DFT results

Formula & Symmetry & System & Method & Seebeck coefficient α (no doping, 900 K) [μV/K] \\
\hline
SnGeTeSe & P21/m & temperature: 900, bands: hse06 & Boltzmann transport at a constant relaxation time (r²SCAN's bands fitted to HSE06's, with spin-orbit coupling) & -130 \\